First-principles data

compound; space group; theory; InGa3As4–AlGa3As4 mixing energy (R3m endmembers as reference) [meV atom⁻¹]
AlInGa6As8; Pm; PBE; -0.500